noncrystalline SiO$_2$ with a surface Si-CH$_3$ concentration of 4.1 per nm², reaction SiMe3(NMe2) → SiMe3* + NMe2* (opening one of the surface's Si-O bonds; SiMe3(NMe2) = (dimethylamino)trimethylsilane), 1.45 nm² cell, gas at 10 Pa; transition-state theory on rev-vdW-DF2//r2SCAN+rVV10 (remark: this method missed its lab check on sticking probabilities; a higher saddle may lie on the way; an unconfirmed saddle; may include the release of crowding strain; one patch of a glass that a learned potential made; the slab may have a lower form; with estimated vibrations); Arrhenius activation energy of the reaction from the adsorbed state (250 °C): 1.58 eV; log10 of the rate constant of the reaction from the adsorbed state in s⁻¹ (250 °C): -4.3; log10 of the reverse rate constant in s⁻¹ (250 °C): 12.3; log10 of the forward rate per site in s⁻¹, ignoring the reverse reaction (250 °C): -12.6
a-Si$_3$N$_4$ with 4.3 NH$_2$/nm² and 4.3 NH/nm², reaction N-H* + HfCl4 → N-HfCl3* + HCl at a full inhibitor layer of 2,2,6,6-tetramethyl-3,5-heptanedione (enol) (bound by Hthd + NH2* → C11H19O2* + NH3; 1.7 per nm²), 1.16 nm² cell, gas at 10 Pa; transition-state theory on rev-vdW-DF2//r2SCAN+rVV10 (remark: not checked against measurements; a higher saddle may lie on the way; its edge-sharing tetrahedra may be unusually reactive; one patch of a glass that a learned potential made; the slab has a lower form; with estimated vibrations); Arrhenius activation energy of the reaction from the adsorbed state (250 °C): 2.68 eV; log10 of the rate constant of the reaction from the adsorbed state in s⁻¹ (250 °C): -15.1; log10 of the reaction probability per collision (250 °C): -29.1
clean (0001) facet of Ru, reaction Ru(EtCp)2 → C14H17Ru* + H* (by C-H scission; Ru(EtCp)2 = bis(ethylcyclopentadienyl)ruthenium) at a full inhibitor layer of 3-hexyne (bound by hexyne → C6H9* + ½ H2; 3.2 per nm²), 1.57 nm² cell, gas at 10 Pa; transition-state theory on optB88-vdW//r2SCAN+rVV10 (remark: not checked against measurements; an unconfirmed saddle; with estimated vibrations); Arrhenius activation energy of the reaction from the adsorbed state (250 °C): 1.81 eV; log10 of the rate constant of the reaction from the adsorbed state in s⁻¹ (250 °C): -4.6; log10 of the reverse rate constant in s⁻¹ (250 °C): 9.2; log10 of the reaction probability per collision (250 °C): -15.0